At the DFT (PBEsol) level, Ga grain-boundary diffusion in the (11-21)[1-100] symmetric tilt GB of HCP Ru (remark: the same calculation in r2SCAN missed its lab check) shows an energy change on segregation from the lowest-energy site in bulk Ru (negative if energetically favourable) of -0.65 eV.